First-principles data

According to r2SCAN+rVV10, Rb4PtP2 (space group R-3m) has an electrons per atom (filled shells, Rb 4p) of 6.0, a band centre from the valence band top (filled shells, Rb 4p) of -12.05 eV, an electrons per atom (filled shells, Pt 5d) of 9.0, a band centre from the valence band top (filled shells, Pt 5d) of -2.62 eV, an electrons per atom (filled shells, P 3p) of 4.3 and a band centre from the valence band top (filled shells, P 3p) of -1.52 eV.